First-principles data

Ge4S5 (C2/m) by r2SCAN+rVV10 -> shear elastic modulus 24 GPa, E-modulus 63 GPa
CrTiN2 (I41/amd) by r2SCAN meta-GGA -> shear elastic modulus 189 GPa, E-modulus 461 GPa
NaBiW2O8 (I-4) by r2SCAN meta-GGA -> shear elastic modulus 32 GPa, E-modulus 84 GPa
LiMg6Ga3 (P63mc) by r2SCAN meta-GGA -> shear elastic modulus 20 GPa, E-modulus 53 GPa
Cd2SiTe4 (Pc) by r2SCAN+rVV10 -> shear elastic modulus 16 GPa, E-modulus 41 GPa
MnSb2S4 (R-3m) by r2SCAN+rVV10 -> shear elastic modulus 22 GPa, E-modulus 56 GPa
MgGa3GeN5 (C2221) by r2SCAN meta-GGA -> shear elastic modulus 103 GPa, E-modulus 261 GPa
Gd2BiO2 (I4/mmm) by r2SCAN meta-GGA -> shear elastic modulus 36 GPa, E-modulus 92 GPa
KSbSeS (P1) by r2SCAN+rVV10 -> shear elastic modulus 9.1 GPa, E-modulus 23.1 GPa
CuB2P5 (I-42m) by r2SCAN meta-GGA -> shear elastic modulus 105 GPa, E-modulus 249 GPa
InAl2BiSb2 (P3m1) by r2SCAN+rVV10 -> shear elastic modulus 26 GPa, E-modulus 66 GPa
K2MgP (P4/nmm) by r2SCAN meta-GGA -> shear elastic modulus 8 GPa, E-modulus 18 GPa
WIrGa (F-43m) by r2SCAN meta-GGA -> shear elastic modulus 86 GPa, E-modulus 231 GPa
La4Be5B11O27F (P1) by r2SCAN+rVV10 -> shear elastic modulus 121 GPa, E-modulus 296 GPa
BaHg2Zn2S5 (P2221) by r2SCAN+rVV10 -> shear elastic modulus 24 GPa, E-modulus 63 GPa
ordered CsBa0.25Sr0.75AsO3 (P3) by r2SCAN meta-GGA -> shear elastic modulus 20 GPa, E-modulus 50 GPa